| formula | system | method | remark | result |
|---|---|---|---|---|
| amorphous Ga-Zn oxide (Ga:Zn = 2:1) | Ga atom (bonded to 4 O; 2.90 Å from the defect) at interstitial H (charge -1; as H on metal; nearest metals Ga at 1.6 Å, Zn at 2.1 Å, Zn at 2.8 Å, Ga at 2.9 Å and Zn at 3.5 Å) | r2SCAN meta-GGA | such values missed their lab check; a learned potential made the glass; usually not the lowest form at this charge; includes a lasting rearrangement of the glass; the sign means little, as η is near 1 | gallium-71 quadrupolar coupling C_Q -19.9 MHz; quadrupolar asymmetry 0.90 |
| amorphous ternary oxide containing indium and gallium in a mole ratio of 1 to 5 | Ga atom (with a share of the trapped electrons; neighbours O at 1.87, 1.91 and 1.94 Å; nearest metal Ga at 2.47 Å; 1.45 Å from the defect) at an O vacancy (charge 0; the missing O was bonded to 3 Ga; nearest metals Ga at 1.4 Å, Ga at 1.7 Å, Ga at 2.1 Å, Ga at 3.1 Å and Ga at 3.6 Å) | HSE06 on r2SCAN geometries | such values missed their lab check; a learned potential made the glass | gallium-71 quadrupolar coupling C_Q -21.9 MHz; quadrupolar asymmetry 0.81 |
| amorphous oxide with a metal composition of In:Ga:Zn = 2:1:2 | Ga atom (bonded to 5 O; 3.79 Å from the defect) at an O vacancy with one H 2.3 Å away (charge -1; as H on metal; the missing O was bonded to 2 In and 1 Zn; the metals nearest to the vacant site are In at 1.6 Å, In at 1.8 Å, Zn at 2.3 Å, Zn at 2.8 Å and Zn at 3.3 Å) | r2SCAN meta-GGA | such values missed their lab check; a learned potential made the glass; metals trap two of the electrons, and in HSE06 such forms are almost never as stable as charge +1 | gallium-71 quadrupolar coupling C_Q -18.6 MHz; quadrupolar asymmetry 0.83 |
| amorphous ternary oxide containing gallium and zinc in a mole ratio of 5 to 1 | Ga atom (bonded to 4 O; 3.83 Å from the defect) at an O vacancy with one H 2.4 Å away (charge -1; as H on metal; the missing O was bonded to 3 Ga; the metals nearest to the vacant site are Ga at 1.5 Å, Ga at 1.7 Å, Ga at 2.1 Å, Ga at 3.1 Å and Zn at 3.4 Å) | r2SCAN meta-GGA | such values missed their lab check; a learned potential made the glass; metals trap two of the electrons | gallium-71 quadrupolar coupling C_Q -16.7 MHz; quadrupolar asymmetry 0.74 |
| amorphous ternary oxide containing gallium and zinc in a mole ratio of 1 to 5 | Ga atom (bonded to 4 O; 3.33 Å from the defect) at an O vacancy (charge +2; the missing O was bonded to 2 Ga and 1 Zn; nearest metals Ga at 2.1 Å, Zn at 2.6 Å, Zn at 3.0 Å, Ga at 3.3 Å and Zn at 3.4 Å) | HSE06 on r2SCAN geometries | such values missed their lab check; a learned potential made the glass | gallium-71 quadrupolar coupling C_Q 13.6 MHz |
| amorphous oxide with a metal composition of In:Ga:Zn = 2:1:3 | Ga atom (bonded to 4 O; 3.21 Å from the defect) at an O vacancy (charge 0; the missing O was bonded to 3 In; nearest metals In at 1.9 Å, In at 2.0 Å, In at 2.6 Å, Ga at 2.7 Å and Ga at 3.2 Å) | LAK on r2SCAN geometries | such values missed their lab check; a learned potential made the glass | gallium-71 quadrupolar coupling C_Q -22.0 MHz |
| amorphous ternary oxide containing gallium and zinc in a mole ratio of 1 to 1 | Ga atom (bonded to 4 O; 2.50 Å from the defect) at interstitial H (charge -1; as a hydroxyl; nearest metals Zn at 2.5 Å, Ga at 2.5 Å, Zn at 2.5 Å, Ga at 2.6 Å and Ga at 3.0 Å) | HSE06 on r2SCAN geometries | such values missed their lab check; a learned potential made the glass; metals trap two of the electrons; includes a lasting rearrangement of the glass | gallium-71 quadrupolar coupling C_Q 18.1 MHz |
| amorphous oxide with a metal composition of In:Ga:Zn = 1:4:1 | Ga atom (bonded to 4 O; 3.03 Å from the defect) at an O vacancy (charge +2; the missing O was bonded to 2 Ga and 1 Zn; nearest metals Ga at 2.1 Å, Ga at 2.4 Å, Ga at 2.8 Å, Ga at 3.0 Å and Zn at 3.2 Å) | r2SCAN meta-GGA | such values missed their lab check; a learned potential made the glass | gallium-71 quadrupolar coupling C_Q -32.3 MHz; quadrupolar asymmetry 0.66 |
| amorphous ternary oxide containing indium and gallium in a mole ratio of 2 to 1 | Ga atom (bonded to 4 O; 3.80 Å from the defect) at interstitial H (charge -1; as a hydroxyl; nearest metals In at 2.4 Å, In at 2.5 Å, In at 2.5 Å, In at 2.9 Å and Ga at 3.2 Å) | r2SCAN meta-GGA | such values missed their lab check; a learned potential made the glass; it may ionize in a larger cell; metals trap two of the electrons, and in HSE06 such forms are almost never as stable as charge +1; includes a lasting rearrangement of the glass | gallium-71 quadrupolar coupling C_Q 4.2 MHz; quadrupolar asymmetry 0.81 |
| amorphous ternary oxide containing gallium and zinc in a mole ratio of 1 to 2 | Ga atom (bonded to 4 O; 3.89 Å from the defect) at an O vacancy (charge 0; the missing O was bonded to 4 Zn; nearest metals Zn at 1.7 Å, Zn at 1.8 Å, Zn at 2.0 Å, Zn at 3.1 Å and Zn at 3.3 Å) | LAK on r2SCAN geometries | such values missed their lab check; a learned potential made the glass | gallium-71 quadrupolar coupling C_Q 19.9 MHz |
| amorphous In-Ga-Zn oxide (In:Ga:Zn = 3:2:1) | Ga atom (bonded to 5 O; 2.45 Å from the defect) at interstitial H (charge +1; as a hydroxyl; nearest metals Ga at 2.4 Å, In at 2.6 Å, Ga at 2.7 Å, Ga at 2.7 Å and In at 3.2 Å) | r2SCAN meta-GGA | such values missed their lab check; a learned potential made the glass | gallium-71 quadrupolar coupling C_Q -17.4 MHz; quadrupolar asymmetry 0.74 |
| amorphous oxide with a metal composition of In:Ga:Zn = 3:1:1 | Ga atom (bonded to 5 O at 1.87 to 2.09 Å), melt-quench model no. 7, without defects | r2SCAN meta-GGA | such values missed their lab check; a learned potential made the glass | gallium-71 quadrupolar coupling C_Q -26.9 MHz; quadrupolar asymmetry 0.51 |